Computed values

Formula; Space group; System; Theory; Result
hexagonal Ge1 Ir6 Si2; P6̄2m; -; GGA-PBE; E_f -0.17 eV atom⁻¹
orthorhombic Al1 As4 Ga1 In2; Pmm2; -; GGA-PBE; atomic volume 26.5 Å³ per atom
trigonal Al1 Ga1 In1 P3; P3m1; shear strain of +3.6% between the [11̄00] and [0001] directions; GGA-PBE; calculated minimum direct band gap 0.951 eV
rhombohedral Mg2 O5 Zn3; R3m; -; DFT-LDA; atomic volume 11.5 Å³ per atom